Compound	Symmetry	Case	Functional	Remark	Result
interstitial O in amorphous InGaZnO4 of low density (5.24 g/cm³)	-	at a site where it rests at charge 0 as a peroxide ion, with O bonded to Ga at 1.99 Å, In at 2.21 Å, and O bonded to Zn at 2.07 Å, In at 2.25 Å, Zn at 2.29 Å	DD-PBE0	a learned potential made the glass; not checked against measurements, and a related check on crystals missed; one site in one model; includes a lasting rearrangement of the glass	E_CBM - E(-2/0) 1.64 eV; E(-2/0) - E_VBM 2.10 eV
a-HfO2 (6.7 OH/nm²) bearing O-MoO2Cl* from O-H* + MoO2Cl2 → O-MoO2Cl* + HCl	-	reaction MoO2Cl* + H2 → MoHO2* + HCl, cell footprint 1.19 nm²	r²SCAN+rVV10	not checked against measurements; one patch of a glass that a learned potential made; the gaseous product is hardly bound there	reaction energy with the products still adsorbed, referenced to the separated reactants 1.32 eV
otherwise H-passivated Si(001)-2×1 surface	-	reaction SiH3Cl(g) → SiH3* + Cl* (dissociative adsorption; SiH3 goes to the Ge atom and Cl to the Si atom) at neighbouring atoms of two dimers in one row (bare Si and bare Ge), cell cross-section 2.36 nm² parallel to the surface	r²SCAN+rVV10	-	zero-point correction to Ea from the adsorbed state -0.03 eV; ZPE correction to the transition state energy, referenced to the separated reactants 0.00 eV; zero-point vibrational energy (ZPVE) correction to the adsorption energy of the reactant before it reacts 0.03 eV; ΔE_ZPE of the product state, referenced to the separated reactants 0.02 eV
freestanding anatase (I41/amd) TiO2 (100) slab with 12 cation layers	-	no adsorbates	r²SCAN+rVV10	this method missed its lab check	percentage change from bulk in the separation of cation layers 7 and 8 (labelled from the surface whose vacuum level is higher) -3.3 %; percentage change from bulk in the separation of cation layers 8 and 9 (labelled from the surface whose vacuum level is higher) 4.7 %; percentage change from bulk in the separation of cation layers 9 and 10 (labelled from the surface whose vacuum level is higher) -6.6 %; percentage change from bulk in the separation of cation layers 10 and 11 (labelled from the surface whose vacuum level is higher) 11.0 %; percentage change from bulk in the separation of cation layers 11 and 12 (labelled from the surface whose vacuum level is higher) -13.9 %
reaction Ta(N(CH3)2)5(g) + 2/3 Si3H8(g) → TaSi2(s) + 5 CH3NCH2(g) + 31/6 H2(g)	-	-	ωB97M(2) with measured sublimation enthalpies and rev-vdW-DF2's formation energy of the solid	the same calculation in ωB97M-V missed its lab check	enthalpy change of the reaction at 298 K 4.70 eV
amorphous In-Ga-Zn oxide (In:Ga:Zn = 2:1:1)	-	O atom (bonded to 1 In, 2 Ga and 1 Zn; 3.89 Å from the defect) at interstitial H (charge -1; as a hydroxyl; nearest metals In at 2.6 Å, In at 2.7 Å, Zn at 2.8 Å, Ga at 2.8 Å and Zn at 3.2 Å)	r²SCAN	not checked against measurements; a learned potential made the glass; it may ionize in a larger cell; metals trap two of the electrons, and in HSE06 such forms are almost never as stable as charge +1; without the cell's charged background, about 0.2 eV higher per unit of positive charge; with the core hole its sign may differ	initial-state chemical shift of the O 1s binding energy from its mean in the defect-free film 0.49 eV; initial-state O 1s core-level binding energy shift relative to the same atom in the defect-free structure 0.04 eV
SiOCH model surface of methylated a-SiO2 (2.8 Si-CH3/nm², 1.4 OH/nm²)	-	reaction PhPO3H2 → C6H6O3P* + H* (by O-H scission, opening one of the surface's Si-O bonds; PhPO3H2 = phenylphosphonic acid), 1.45 nm² periodic slab, gas held at 10 Pa	transition-state theory on HSE06-D3(BJ)//r²SCAN+rVV10	r2SCAN+rVV10 missed its lab check on sticking probabilities; a lower path may exist; one patch of a glass that a learned potential made; the slab may have a lower form; with estimated vibrations	decadic logarithm of the rate coefficient in s⁻¹ for reaction out of the adsorbed state at 250 °C -4.8
dissociative ionization of gas-phase GeCl3(OSiH3) by electron impact to give GeCl2(OSiH3)⁺ + Cl + 2e⁻	-	-	PBE0-D3(BJ)//ωB97X-D3(BJ)	not checked against measurements	thermochemical threshold at 0 K 11.94 eV
In-Ga-Zn oxide (amorphous, 3:1:2 metal atomic ratio)	-	O atom (bonded to 2 In and 2 Zn at 2.05 to 2.16 Å), undefected host, quenched structure no. 7	r²SCAN with semicore states	such values missed their lab check; a learned potential made the glass	C_Q(¹⁷O) -3.00 MHz
clean Cu(111)	-	reaction Hf(NO3)4 → HfN4O12* (with its ring open) at a full inhibitor layer of aniline (bound by aniline → C6H6N* + ½ H2; 5.4 per nm²), cell footprint 1.48 nm²	rev-vdW-DF2//r²SCAN+rVV10	not checked against measurements; a surface atom is drawn up, over an unknown barrier	reaction energy with the products still adsorbed, referenced to the separated reactants 0.11 eV
wurtzite AlN	P63mc	Pd on Al's site, in its lowest form at each charge	DD-r²SCAN	not checked against measurements	defect relaxation volume in charge state +1 at EF = E_VBM 5.2 Å3; relaxation volume for q = +1, EF at the CBM 12.2 Å3; formation energy shift per percent of tensile biaxial (001) strain, q = +1, at EF = EV -106 meV/%; dE_f/dε (uniaxial stress ∥ [100], tensile ε > 0, q = +1, EF = E_VBM) -38 meV/%
regular Hf-O bond near the interface of monoclinic HfO2(001) on amorphous SiO2	-	0.3 Å into the monoclinic HfO2 from interface 1, total charge 0, reaction: Hf-O + H2O → Hf-OH + H-O	r²SCAN+rVV10	one path at one site in one model; not checked against measurements	energy barrier from the initial state to the transition state 1.49 eV; reverse reaction barrier 0.87 eV; reaction energy 0.62 eV